Calculated properties

formula  case  functional  remark  decadic logarithm of the forward rate coefficient in s⁻¹ at 200 °C  decadic logarithm of the forward rate coefficient in s⁻¹ at 300 °C  decadic logarithm of the forward rate coefficient in s⁻¹ at 400 °C  base-10 logarithm of the per-site reverse rate constant in s⁻¹ at 300 °C and unit coverages
the reaction CH3C(O)2CHC(CH3)O* → acac* + O* on Ru(10-15)  acac: acetylacetonate  harmonic transition-state theory on optB88-vdW//rev-vdW-DF2  the same calculation in rev-vdW-DF2 missed its lab check on barriers  8.8  9.7  10.3  -0.5
*Mo(CH2CCH2) → *Mo + *CH2CCH2 on Mo(321)  -  harmonic transition-state theory on r2SCAN+rVV10//rev-vdW-DF2  the same calculation in rev-vdW-DF2 missed its lab check on barriers  2.4  4.2  5.4  4.1